## beta-trisilicon tetranitride, Ti-P pair (Ti_Si–P_Si), q = -2, S = 1/2, approximately C1 symmetry
DFT-HSE06 results
total spin population on the N atoms: 0.09 electrons
total spin population on the P atoms: 0.01 electrons
total spin population on the Si atoms: 0.05 electrons
total spin population on the Ti atoms: 0.84 electrons